Calculated properties

GaAs in F-43m, in tension along [210], other stresses relaxed
functional: r2SCAN
elastic strain energy per atom under a tensile strain of 1%: 0.8 meV per atom
elastic strain energy per atom under a tensile strain of 2.5%: 4.8 meV per atom
elastic strain energy per atom under a tensile strain of 5%: 18.2 meV per atom
elastic strain energy per atom under a tensile strain of 7.5%: 39.6 meV per atom
elastic strain energy per atom under a tensile strain of 10%: 68.0 meV per atom
elastic strain energy per atom under a tensile strain of 12.5%: 102.3 meV per atom

GaN in P63mc, wurtzite structure, in shear on (11-22) along [-1-123], other stresses relaxed
functional: r2SCAN
deformation energy (21% strain in shear): 176.8 meV per atom
deformation energy (24.5% strain in shear): 230.4 meV per atom
deformation energy (28% strain in shear): 285.9 meV per atom
deformation energy (29.8% strain in shear): 313.6 meV per atom
deformation energy (31.5% strain in shear): 340.8 meV per atom

AlN in P63mc, ordered alloy with yttrium at a site fraction x = 1/8 on the aluminum sublattice, wurtzite structure, neutral Al7YN8 cell of symmetry P3m1, in shear on (10-10) along [-12-10], other stresses relaxed
functional: r2SCAN
deformation energy (1.4% strain in shear): 0.6 meV per atom
deformation energy (3.5% strain in shear): 4.0 meV per atom
deformation energy (7% strain in shear): 15.6 meV per atom
deformation energy (10.5% strain in shear): 33.8 meV per atom
deformation energy (14% strain in shear): 57.4 meV per atom
deformation energy (17.5% strain in shear): 85.1 meV per atom

W in Im-3m, in uniaxial strain normal to (111), lateral lattice held
functional: r2SCAN
elastic strain energy per atom under a tensile strain of 1.2%: 3.7 meV per atom
elastic strain energy per atom under a tensile strain of 3%: 21.8 meV per atom
elastic strain energy per atom under a tensile strain of 6%: 79.7 meV per atom
elastic strain energy per atom under a tensile strain of 9%: 165.6 meV per atom
elastic strain energy per atom under a tensile strain of 12%: 272.5 meV per atom
elastic strain energy per atom under a tensile strain of 15%: 394.0 meV per atom